Computed values

| Formula | Case | Method | Remark | Standard deviation over sites of the vertical level above valence band (charge 0 to -1) [eV] | Standard deviation over sites of the vertical level above valence band (charge -1 to 0) [eV] | Standard deviation over sites of the vertical level above valence band (charge -2 to -1) [eV] |
|---|---|---|---|---|---|---|
| non-crystalline Ga2O3 | copper substitutional on gallium | HSE06 | this method missed its lab check; a learned potential made the glass | 0.32 | 0.18 | 0.39 |